DFT results

[scalar-relativistic r2SCAN] isolated neutral Zn–Mo diatomic system, for the lowest state found, signed by the polarity of the molybdenum end: dipole moment (0.3 Å apart) = -0.98 D, dipole moment (0.35 Å apart) = 2.66 D, dipole moment (0.4 Å apart) = 4.92 D, dipole moment (0.45 Å apart) = 4.47 D, dipole moment (0.5 Å apart) = 3.63 D, dipole moment (0.6 Å apart) = 3.51 D